Computed values

In experiments on Ca4O10Ti3 (Pbca), the formation enthalpy is -5664.7 kJ/mol (298 K). GGA-PBEsol gives Ca4O10Ti3 [I4/mmm] a formation energy of -3.19 eV per atom.
MACE-MPA-0 (machine-learned potential) gives Al3Ba2Cd4Mg [P-4m2] a C44 of 26.27 GPa, a Poisson's ratio νH in the Hill approximation of 0.258, a longitudinal wave velocity of the polycrystalline aggregate of 3.397 km s⁻¹, a transverse acoustic velocity vT in polycrystalline form of 1.941 km s⁻¹ and an elastic Debye temperature θD of 214.0 K.
MACE-MPA-0 (machine-learned potential) predicts that AlO3Sb [Cm] has an atomic volume of 12.7 Å^3/atom.
GGA-PBEsol gives AlAu4Ca5 [P4/mmm] (on the lattice of Ca5Au4In) a calculated electronic band gap of 0.00 eV.
r²SCAN+D3(BJ) predicts that C4H10N2S4 [P21/c] (at 2 GPa) has an atomic volume of 11.0 Å^3/atom.
r²SCAN0 gives AlO4W [C2/m] (+1.2% biaxial strain in the (001) plane) a calculated electronic band gap of 3.28 eV.
GLLB-SC gives MgPbS2 [P3m1] (at 2 GPa) an effective mass of electrons of 0.58 m_0.
r²SCAN predicts that In2SbSe [R-3m] has a calculated electronic band gap of 0.00 eV.
r²SCAN predicts that As2O6Ra [P-31m] (+0.8% uniaxial strain along [1-100]) has a strain energy Es of 0.451 meV/atom and a stress along the uniaxial loading direction (positive for tension) of 1.498 GPa.
MACE-MPA-0 (machine-learned potential) predicts that CrIr3Rh2 [Amm2] has a frequency of the lowest Γ-point optical mode (negative values denote imaginary frequencies) of 88.07 cm^-1.
r²SCAN+D3(BJ) predicts that 1T-vanadium(IV) sulfide has an incompressibility of 51 GPa.
HSE gives perovskite bismuth indate [Pna21] (+2.25% biaxial strain in the (100) plane, other dimensions held) a calculated min. direct gap of 4.292 eV and a median energy of optical transitions of 7.223 eV.
r²SCAN gives Al2C2Cr3Mo [P3m1] (+1% biaxial strain in the (10-10) plane) a length of lattice vector c of 12.99 Å, a mass density of 5.867 g/cc, an average nearest-neighbor distance ⟨dNN⟩ of 2.152 Å, a shortest Mo–neighbor distance in the first coordination shell of 2.105 Å, a longest Mo bond length in the first coordination shell of 2.115 Å and an εzz (z normal to the (10-10) plane) of -0.541 %.
r²SCAN+D3(BJ)-ATM gives C4H20Cl6Ir2O6 [P-1] (+0.8% biaxial strain in the (001) plane) a calculated electronic band gap of 2.47 eV.
BLYP gives In4PdPt3 [Im-3m] (+0.75% uniaxial strain along [110]) a density of electronic states g(E) within roughly 0.2 eV on either side of the Fermi level of 0.370 states/eV per atom.
HSE predicts that dicopper oxide [P42/mnm] has a density of electronic states g(E) within roughly 0.2 eV on either side of the Fermi level of 0.017 states/eV per atom.